Computed values

optB88-vdW//rev-vdW-DF2 gives the reaction Rh(Cp)* → Rh(cyclo[CCHCHCHCH])* + H* on Rh(100) (remark: the same calculation in rev-vdW-DF2 missed its lab check) an activation energy from the adsorbed reactant of 0.97 eV. LDA on r2SCAN+rVV10 geometries gives a shorted capacitor of polar (Pca21) HfO2 (001) between Pd(111) electrodes (8 cation planes thick, fcc Pd strained to fit the film, abrupt single-domain model, polarization counted from cubic fluorite) (remark: the same calculation in HSE06 missed its lab check; the electrode is strained by up to 5.3%; an electrode reconstructed) an electron Schottky barrier height with polarization pointing away from the interface of 2.30 eV, an n-type Schottky barrier with polarisation pointing towards the interface of 3.00 eV, a hole Schottky barrier height with polarization pointing away from the interface of 2.03 eV and a hole SBH at the interface on the head side of the polarization vector of 1.34 eV.